First-principles data

[DFT (PBEsol)] Bi1 Na1 Se2 (R3m), neutral Se-on-Bi antisite defect, 32 atoms per supercell: average outward displacement of the defect's nearest neighbors = -0.073 Å, maximum atomic displacement in the host lattice = 0.142 Å